Relaxed structures from a DFT study of Sn on Ga's site at the perfect basal screw dislocation in GaN (P63mc)

They can include metastable forms and reference structures, such as a clean host or a free molecule. Learned potentials proposed many of the starting structures, and made any amorphous part.

The defect in the dipole's cell (Ga287N288Sn, charge -1), relaxed in r2SCAN:
576
Lattice="16.6421 -15.5336 1.5917 16.5744 15.5336 -1.592 0 0 12.7345" pbc="T T T"
N 23.259 7.47 -0.683
Ga 10.365 8.078 -0.624
N 12.206 7.447 -0.473
Ga 21.424 8.103 -0.514
N 21.431 10.054 -0.497
Ga 12.209 10.665 -0.488
N 21.424 4.875 -0.398
Ga 12.219 5.498 -0.415
N 17.735 7.46 -0.406
Ga 15.896 8.092 -0.398
N 15.898 10.041 -0.403
Ga 17.736 10.681 -0.398
N 15.901 4.865 -0.31
Ga 17.738 5.509 -0.319
N 17.734 12.632 -0.326
Ga 15.894 13.266 -0.302
N 23.049 2.15 -0.164
N 12.202 2.262 -0.18
Ga 21.335 2.92 -0.161
N 17.716 2.274 -0.121
Ga 15.887 2.915 -0.138
N 15.924 -0.318 0.144
Ga 17.755 0.326 0.126
N 21.401 -0.364 0.234
Ga 12.239 0.317 0.183
N 3.863 2.273 0.204
Ga 29.753 2.911 0.18
N 17.767 -2.906 0.33
Ga 15.93 -2.268 0.303
N 12.247 -2.915 0.389
Ga 21.444 -2.295 0.434
N 10.429 -0.324 0.377
Ga 23.213 0.296 0.369
N 26.002 2.232 0.364
Ga 10.413 -2.268 0.53
N 10.407 -5.491 0.649
N 23.29 -2.905 0.647
Ga 7.611 2.9 0.559
N 7.614 4.849 0.61
Ga 26.049 5.481 0.608
Ga 23.307 -4.856 0.663
N 27.012 -5.507 0.942
Ga 6.7 -4.848 0.933
Ga 24.204 8.093 0.882
N 6.69 -2.892 0.961
N 24.219 4.845 0.976
Ga 9.444 5.486 0.966
N 9.431 7.437 0.953
Ga 27.017 -2.276 1.061
Ga 24.197 2.882 1.122
N 20.495 7.465 1.092
Ga 13.133 8.085 1.126
N 13.137 10.032 1.11
Ga 20.502 10.683 1.113
N 28.854 -2.924 1.2
Ga 4.854 -2.27 1.172
N 27.035 -0.337 1.213
N 9.393 2.247 1.245
N 13.145 4.858 1.201
Ga 20.495 5.515 1.197
N 14.973 7.453 1.195
Ga 18.657 8.096 1.179
N 18.662 10.047 1.185
Ga 14.973 10.675 1.191
Ga 6.646 0.349 1.313
N 18.655 4.874 1.282
Ga 14.98 5.503 1.269
N 14.975 12.624 1.274
Ga 18.658 13.268 1.274
N 4.839 -0.319 1.387
N 32.538 -0.318 1.448
Ga 28.844 0.315 1.402
Ga 13.132 2.911 1.403
Ga 1.149 0.328 1.475
N 14.963 2.27 1.47
N 20.41 2.265 1.456
Ga 18.611 2.922 1.468
N 15.012 -13.264 1.713
Ga 18.683 -12.613 1.744
Ga 14.998 0.322 1.718
N 13.173 -0.322 1.791
N 18.665 -0.324 1.75
Ga 20.49 0.328 1.774
N 28.828 2.262 1.76
Ga 4.798 2.924 1.835
N 18.701 -10.663 1.905
Ga 15.019 -10.03 1.91
N 15.008 -2.909 1.909
Ga 18.686 -2.271 1.919
Ga 26.997 2.905 1.932
N 13.186 -10.673 1.971
Ga 20.537 -10.024 1.996
N 15.013 -8.08 1.987
Ga 18.696 -7.442 2.007
N 18.695 -5.493 2.001
Ga 15.011 -4.858 1.992
N 20.52 -2.916 2.031
Ga 13.171 -2.271 1.955
Ga 9.445 0.318 1.96
N 6.592 2.24 2.022
N 20.535 -8.076 2.096
Ga 13.172 -7.446 2.051
N 13.174 -5.497 2.07
Ga 20.536 -4.863 2.08
N 24.285 -0.33 2.065
N 9.464 -8.092 2.22
N 9.463 -2.902 2.163
N 27.002 4.854 2.161
Ga 6.665 5.486 2.192
Ga 24.236 -7.454 2.304
N 24.241 -5.502 2.276
Ga 9.473 -4.852 2.253
Ga 24.245 -2.268 2.252
N 7.636 -5.485 2.506
Ga 26.08 -4.864 2.521
Ga 7.64 -2.256 2.542
N 23.267 7.446 2.492
N 26.071 -2.918 2.613
N 10.388 4.848 2.598
Ga 23.271 5.488 2.583
Ga 10.365 8.079 2.559
N 12.206 7.447 2.711
Ga 21.431 8.093 2.668
N 21.434 10.047 2.687
Ga 12.208 10.667 2.695
N 3.921 -2.899 2.764
Ga 29.777 -2.273 2.817
N 7.687 -0.312 2.755
Ga 26.052 0.325 2.806
N 23.191 2.237 2.838
Ga 10.377 2.905 2.835
N 21.428 4.873 2.783
Ga 12.218 5.498 2.769
N 17.734 7.46 2.779
Ga 15.895 8.092 2.786
N 15.898 10.041 2.781
Ga 17.737 10.681 2.786
N 15.899 4.866 2.876
Ga 17.735 5.511 2.868
N 17.735 12.631 2.857
Ga 15.896 13.266 2.88
N 2.08 -0.316 3.04
N 29.787 -0.325 2.977
Ga 3.904 0.339 3.026
N 12.202 2.262 3.005
Ga 21.395 2.917 2.975
Ga 31.61 0.322 3.056
N 17.699 2.273 3.078
Ga 15.877 2.916 3.053
N 17.764 -13.259 3.314
Ga 15.933 -12.618 3.318
N 15.918 -0.32 3.331
Ga 17.746 0.327 3.315
N 21.44 -0.326 3.412
Ga 12.239 0.317 3.367
N 3.866 2.273 3.386
Ga 29.757 2.914 3.356
N 15.944 -10.668 3.487
Ga 17.778 -10.026 3.503
N 17.764 -2.906 3.518
Ga 15.927 -2.268 3.488
Ga 23.253 0.348 3.509
N 26.002 2.254 3.514
N 21.466 -10.66 3.588
Ga 12.256 -10.032 3.585
N 12.244 -8.08 3.65
N 17.774 -8.077 3.592
Ga 15.934 -7.442 3.579
N 15.934 -5.492 3.585
Ga 17.773 -4.855 3.585
N 12.246 -2.916 3.572
Ga 21.46 -2.274 3.616
N 10.429 -0.323 3.561
Ga 21.467 -7.446 3.703
N 21.469 -5.497 3.687
Ga 12.245 -4.864 3.667
Ga 10.413 -2.267 3.713
Ga 7.61 2.901 3.743
Ga 10.4 -7.451 3.798
N 10.406 -5.497 3.829
Ga 23.308 -4.855 3.847
N 23.295 -2.904 3.83
N 7.614 4.85 3.794
Ga 26.056 5.496 3.794
N 23.303 -8.096 3.874
N 27.013 -5.507 4.125
Ga 6.7 -4.845 4.118
N 6.689 -2.89 4.145
Ga 9.444 5.487 4.15
N 9.431 7.438 4.137
Ga 24.202 8.088 4.059
Ga 27.019 -2.269 4.241
N 24.228 4.862 4.163
Ga 24.228 2.907 4.265
N 20.498 7.463 4.274
Ga 13.132 8.086 4.309
N 13.137 10.033 4.292
Ga 20.503 10.681 4.295
N 28.854 -2.921 4.383
Ga 4.853 -2.27 4.356
N 27.04 -0.325 4.385
N 9.392 2.247 4.429
N 13.144 4.859 4.385
Ga 20.5 5.512 4.375
N 14.972 7.453 4.378
Ga 18.659 8.096 4.362
N 18.662 10.047 4.369
Ga 14.974 10.675 4.374
Ga 6.645 0.349 4.497
N 18.661 4.873 4.464
Ga 14.978 5.504 4.453
N 14.977 12.624 4.457
Ga 18.657 13.268 4.458
N 4.838 -0.319 4.571
N 32.543 -0.319 4.628
Ga 28.851 0.318 4.582
N 20.459 2.274 4.607
Ga 13.129 2.912 4.589
Ga 18.64 2.92 4.637
Ga 1.153 0.328 4.657
N 14.957 2.27 4.658
N 15.015 -13.263 4.895
Ga 18.688 -12.612 4.926
N 18.68 -0.317 4.929
Ga 14.995 0.322 4.904
N 28.829 2.266 4.934
N 13.171 -0.323 4.975
Ga 20.508 0.338 4.954
Ga 4.797 2.925 5.019
N 18.703 -10.662 5.088
Ga 15.021 -10.028 5.092
N 15.007 -2.908 5.095
Ga 13.17 -2.271 5.138
Ga 18.692 -2.267 5.1
Ga 9.445 0.319 5.144
Ga 27.001 2.917 5.087
N 13.189 -10.67 5.152
Ga 20.538 -10.023 5.179
N 15.013 -8.077 5.17
Ga 13.172 -7.443 5.234
Ga 18.698 -7.439 5.19
N 18.699 -5.49 5.185
Ga 15.011 -4.857 5.175
N 20.528 -2.905 5.209
N 24.292 -0.316 5.233
N 6.591 2.241 5.207
N 20.536 -8.076 5.28
N 13.174 -5.495 5.253
Ga 20.54 -4.855 5.261
N 9.463 -2.903 5.346
N 27.009 4.862 5.341
N 9.467 -8.083 5.405
Ga 9.473 -4.854 5.434
Ga 24.248 -2.258 5.429
Ga 6.665 5.487 5.376
Ga 24.236 -7.453 5.488
N 24.243 -5.501 5.459
N 7.635 -5.488 5.686
Ga 26.08 -4.861 5.702
Ga 7.64 -2.254 5.726
N 23.267 7.453 5.672
Ga 10.365 8.08 5.742
N 26.072 -2.915 5.79
N 10.388 4.848 5.782
Ga 23.274 5.498 5.758
N 3.92 -2.9 5.947
N 7.687 -0.311 5.938
N 12.206 7.448 5.895
Ga 21.43 8.095 5.85
N 21.434 10.049 5.87
Ga 12.211 10.666 5.879
Ga 29.78 -2.273 5.999
Ga 26.06 0.325 5.98
N 23.198 2.241 5.97
Ga 10.375 2.906 6.02
N 21.431 4.881 5.966
Ga 12.218 5.499 5.953
Ga 17.736 5.509 6.048
N 17.733 7.46 5.96
Ga 15.894 8.092 5.97
N 15.898 10.042 5.965
Ga 17.736 10.682 5.969
N 17.733 12.632 6.042
Ga 21.406 2.926 6.15
N 15.9 4.865 6.057
Ga 15.893 13.267 6.066
N 2.078 -0.315 6.226
N 29.796 -0.325 6.154
Ga 3.902 0.339 6.211
Ga 31.617 0.323 6.236
N 12.2 2.262 6.19
N 17.715 2.274 6.248
Ga 15.887 2.915 6.231
N 17.772 -13.26 6.495
Ga 15.944 -12.616 6.496
N 15.925 -0.318 6.512
Ga 17.755 0.328 6.495
Ga 29.781 2.92 6.521
N 21.448 -0.321 6.593
Ga 12.238 0.318 6.552
N 3.864 2.274 6.571
N 15.948 -10.666 6.668
Ga 17.781 -10.024 6.685
N 17.768 -2.903 6.7
Ga 15.93 -2.267 6.67
N 10.428 -0.322 6.745
Ga 23.26 0.353 6.682
N 26.018 2.258 6.659
N 21.466 -10.659 6.772
Ga 12.262 -10.026 6.767
N 12.246 -8.074 6.832
N 17.776 -8.075 6.774
Ga 15.936 -7.44 6.761
N 15.936 -5.49 6.768
Ga 17.775 -4.852 6.768
N 12.246 -2.914 6.756
Ga 21.465 -2.27 6.798
Ga 21.467 -7.444 6.886
N 21.47 -5.493 6.869
Ga 12.246 -4.861 6.85
Ga 10.413 -2.266 6.896
Ga 7.61 2.901 6.927
Ga 10.403 -7.443 6.981
N 10.407 -5.49 7.012
Ga 23.31 -4.852 7.028
N 23.299 -2.9 7.008
N 7.614 4.85 6.978
Ga 26.06 5.507 6.973
N 23.303 -8.095 7.058
Ga 24.204 8.106 7.235
N 27.013 -5.504 7.307
Ga 6.699 -4.842 7.299
N 6.689 -2.888 7.327
N 24.231 4.869 7.336
Ga 9.443 5.487 7.333
N 9.431 7.439 7.32
Ga 27.025 -2.276 7.418
Ga 24.246 2.917 7.395
Ga 4.853 -2.268 7.538
N 27.058 -0.338 7.547
N 20.493 7.467 7.456
Ga 13.133 8.085 7.494
Ga 18.656 8.098 7.544
N 13.137 10.032 7.477
Ga 20.501 10.685 7.477
N 28.86 -2.923 7.565
N 9.391 2.247 7.614
N 13.145 4.859 7.569
N 18.657 4.874 7.645
Ga 14.98 5.503 7.636
Ga 20.493 5.516 7.555
N 14.973 7.453 7.562
N 18.661 10.048 7.552
Ga 14.973 10.676 7.558
N 14.973 12.625 7.642
Ga 18.656 13.269 7.641
Ga 6.645 0.35 7.681
N 4.838 -0.318 7.754
N 32.537 -0.318 7.817
Ga 1.148 0.329 7.843
Ga 28.865 0.319 7.757
N 14.964 2.271 7.838
N 20.459 2.276 7.778
Ga 13.133 2.912 7.771
Ga 18.64 2.922 7.815
N 15.032 -13.263 8.068
Ga 18.684 -12.612 8.112
N 18.685 -0.316 8.111
Ga 14.999 0.323 8.086
Ga 20.513 0.341 8.134
N 28.88 2.264 8.09
N 13.174 -0.321 8.158
Ga 4.796 2.925 8.203
Ga 27.062 2.914 8.214
N 13.196 -10.665 8.33
N 18.702 -10.662 8.272
Ga 15.027 -10.026 8.274
N 15.009 -2.907 8.277
Ga 13.171 -2.27 8.322
Ga 18.694 -2.266 8.283
Ga 9.444 0.318 8.328
Ga 20.537 -10.023 8.363
N 15.016 -8.076 8.353
Ga 13.175 -7.441 8.416
Ga 18.698 -7.438 8.374
N 13.175 -5.492 8.436
N 18.699 -5.489 8.368
Ga 15.012 -4.856 8.359
Ga 20.541 -4.855 8.444
N 20.531 -2.904 8.389
N 24.31 -0.322 8.409
N 6.59 2.241 8.39
N 20.536 -8.076 8.462
N 9.464 -2.898 8.529
N 27.016 4.866 8.511
N 9.467 -8.073 8.586
N 24.244 -5.499 8.641
Ga 9.475 -4.847 8.616
Ga 24.255 -2.263 8.609
Ga 6.664 5.486 8.559
Ga 24.236 -7.452 8.671
N 23.258 7.488 8.839
N 7.637 -5.475 8.867
Ga 26.082 -4.861 8.887
Ga 7.64 -2.255 8.91
Ga 23.255 5.539 8.91
Ga 10.365 8.079 8.926
N 26.079 -2.913 8.974
N 10.388 4.848 8.966
Ga 21.422 8.108 9.031
N 3.92 -2.897 9.129
N 7.686 -0.311 9.123
Ga 26.104 0.309 9.144
N 23.191 2.238 9.095
N 21.425 4.886 9.143
Ga 12.219 5.498 9.137
N 12.206 7.447 9.078
N 17.735 7.46 9.145
N 15.898 10.042 9.148
N 21.429 10.059 9.054
Ga 12.208 10.666 9.064
Ga 29.774 -2.272 9.186
Ga 10.377 2.905 9.203
N 15.902 4.865 9.242
Ga 17.739 5.509 9.233
Ga 15.895 8.092 9.154
Ga 17.736 10.682 9.153
N 17.733 12.632 9.225
Ga 15.893 13.267 9.249
N 29.78 -0.324 9.348
Ga 21.398 2.933 9.322
N 2.077 -0.315 9.41
Ga 3.902 0.339 9.395
Ga 31.605 0.322 9.426
N 12.202 2.262 9.372
N 17.719 2.275 9.43
Ga 15.89 2.915 9.414
N 17.765 -13.259 9.682
Ga 15.933 -12.619 9.686
N 15.926 -0.317 9.694
Ga 12.239 0.317 9.735
Ga 17.757 0.328 9.677
N 26.175 2.196 9.745
Ga 29.751 2.91 9.723
N 21.449 -0.322 9.775
N 3.863 2.274 9.755
N 15.944 -10.668 9.854
Ga 12.268 -10.024 9.947
Ga 17.778 -10.026 9.87
Ga 15.935 -7.441 9.947
N 12.247 -2.913 9.94
N 17.768 -2.903 9.881
Ga 15.931 -2.267 9.853
N 10.429 -0.323 9.929
Ga 23.268 0.322 9.854
N 21.465 -10.659 9.956
N 12.25 -8.073 10.014
N 17.774 -8.077 9.957
N 15.935 -5.491 9.952
N 21.471 -5.496 10.05
Ga 12.248 -4.859 10.034
Ga 17.774 -4.853 9.951
Ga 21.463 -2.275 9.983
Ga 21.467 -7.446 10.069
Ga 10.413 -2.267 10.081
Ga 7.61 2.901 10.11
Ga 26.076 5.528 10.146
N 23.303 -8.096 10.241
Ga 10.409 -7.434 10.161
N 10.408 -5.484 10.194
Ga 23.31 -4.853 10.212
N 23.3 -2.9 10.19
N 7.614 4.849 10.161
Ga 24.201 8.082 10.424
N 27.012 -5.505 10.493
Ga 6.7 -4.846 10.485
N 6.689 -2.89 10.512
N 24.211 5.018 10.487
Ga 9.443 5.487 10.517
N 9.43 7.438 10.504
Ga 27.016 -2.277 10.617
N 20.498 7.468 10.641
Ga 4.853 -2.27 10.722
Sn 24.309 2.888 10.726
Ga 20.501 5.516 10.743
N 14.973 7.453 10.745
Ga 13.133 8.085 10.677
Ga 18.659 8.097 10.729
N 13.137 10.032 10.661
N 18.661 10.048 10.736
Ga 14.973 10.675 10.742
Ga 20.5 10.686 10.663
N 28.853 -2.923 10.752
N 27.028 -0.341 10.774
N 9.392 2.247 10.796
N 13.146 4.858 10.752
N 18.662 4.873 10.83
Ga 14.98 5.503 10.82
N 14.973 12.624 10.826
Ga 18.656 13.27 10.825
N 4.838 -0.319 10.938
Ga 6.645 0.349 10.865
N 32.536 -0.318 11
Ga 1.147 0.329 11.026
Ga 28.837 0.314 10.957
N 14.964 2.27 11.019
N 20.469 2.276 10.967
Ga 13.133 2.911 10.954
Ga 18.644 2.92 10.999
N 15.013 -13.263 11.264
Ga 18.683 -12.613 11.296
N 13.174 -0.321 11.341
N 18.682 -0.317 11.292
Ga 14.999 0.322 11.268
Ga 20.514 0.333 11.324
N 28.83 2.261 11.315
Ga 4.796 2.924 11.386
N 13.187 -10.673 11.519
N 18.701 -10.663 11.457
Ga 15.02 -10.031 11.46
Ga 20.537 -10.023 11.547
N 15.013 -8.079 11.537
Ga 15.011 -4.857 11.543
N 15.009 -2.908 11.46
Ga 13.172 -2.27 11.506
Ga 18.693 -2.267 11.466
Ga 9.445 0.319 11.511
Ga 26.999 2.895 11.464
N 20.535 -8.076 11.646
Ga 13.172 -7.443 11.603
Ga 18.696 -7.442 11.557
N 13.174 -5.494 11.621
N 18.696 -5.494 11.551
Ga 20.537 -4.864 11.625
N 20.525 -2.918 11.566
N 24.265 -0.317 11.626
N 6.591 2.24 11.574
N 9.463 -2.904 11.713
N 27 4.852 11.701
Ga 6.664 5.485 11.743
N 9.48 -8.058 11.767
N 24.24 -5.502 11.826
Ga 9.472 -4.856 11.803
Ga 24.241 -2.263 11.801
Ga 24.235 -7.454 11.855
N 7.634 -5.489 12.054
Ga 26.077 -4.865 12.073
Ga 7.64 -2.256 12.094
N 10.388 4.848 12.149
Ga 23.26 5.521 12.143
N 26.066 -2.92 12.166
N 3.92 -2.896 12.314
N 7.687 -0.312 12.306
Ga 29.775 -2.273 12.369
Ga 26.037 0.309 12.375
Ga 10.377 2.905 12.386
N 29.783 -0.325 12.531
N 2.078 -0.314 12.592
Ga 3.902 0.338 12.578
Ga 31.606 0.322 12.609
N 17.763 -13.259 12.865
Ga 15.931 -12.619 12.871
N 15.943 -10.669 13.039
N 21.465 -10.66 13.14
Ga 12.258 -10.034 13.136
Ga 17.776 -10.027 13.054
N 17.773 -8.078 13.142
Ga 15.934 -7.443 13.13
N 15.934 -5.493 13.136
Ga 17.773 -4.856 13.134
N 12.246 -8.08 13.201
N 21.467 -5.496 13.236
Ga 12.246 -4.862 13.219
Ga 21.466 -7.447 13.254
N 23.302 -8.096 13.425
Ga 10.404 -7.443 13.355
